First-principles data

Compound  Space group  Case  Functional  Remark  Isotropic part of the nitrogen-14 hyperfine tensor [MHz]  ¹⁴N anisotropic hyperfine constant b (A∥ = a + 2b) [MHz]  ¹⁴N quadrupole coupling constant e²qQ/h [MHz]  Spin-up minus spin-down electron count in the atom's Voronoi cell [electrons]
β-Si₃N₄  -  Fe substitutional on Si, charge 0, spin 2, about Cs symmetry, nucleus: N with 2 Si at 1.73 Å and 1 Fe at 1.83 Å, 1.83 Å from the atom with the most spin  PBEsol on HSE06 geometries  the ground state is unsure  3.23  1.91  -1.26  0.201
wurtzite GaN  P63mc  N on Ga's site, charge +1, spin 1/2, about C3v symmetry, nucleus: N with 3 N at 1.45 Å, part of the defect and with the most spin  DD-PBE0 on HSE06 geometries  -  104  28.6  -5.12  0.452